Calculated properties

elementary step W(CH3)6* + H* → W(CH3)5* + CH4* on W(110) by r2SCAN+rVV10//rev-vdW-DF2 (remark: the same calculation in rev-vdW-DF2 missed its lab check; the path may rise further; a lower path, on which other bonds change too, may exist; only an estimate, as no saddle converged; further bonds break past the saddle) => activation barrier from the separately adsorbed reactants 0.31 eV